Calculated properties

At the r2SCAN level, TiMo2Ga (Fm-3m) shows a max. atomic moment of 0.50 μ_B, a magnetisation μ_0M of 0.31 T, an absolute value of the spin polarization at E_F of 9 % and a min(E_non-FM) − E_FM of 7.6 meV per magnetic atom.